| Crystal | Case | Functional | Remark | Result |
|---|---|---|---|---|
| Si(100)-(2×1) with the dangling bond of each dimer atom saturated by H | loss peak (mostly the Si-H stretch of SiH bonded to three Si) in the infrared difference spectrum (after less before, reacting groups only, field normal to the surface, 20 cm-1 line width) of the step Si-H* + RuCp2 → Si-Ru(C5H5)* + CpH, cell covering 1.2 square nanometres | r2SCAN+rVV10 | the product may have lower forms | harmonic wavenumber 2160 cm⁻¹ |
| OH-terminated α-cristobalite SiO2(101) with 4.9 single Si-OH groups per nm² | band of the antisymmetric Hf-Cl stretch of Cl bonded to Hf (one mode per cell) at the reacting site before the step O-HfCl3* + NH3 → O-HfCl2(NH2)* + HCl (earlier: HfCl4 binds at O-H and loses Cl as HCl), cell covering 1.6 square nanometres | r2SCAN+rVV10 | such values missed their lab check in r2SCAN+rVV10; less sure, as it couples to atoms that were held | harmonic wavenumber 356 cm⁻¹; harmonic vibrational frequency upon H-to-D isotopic substitution 353 cm⁻¹ |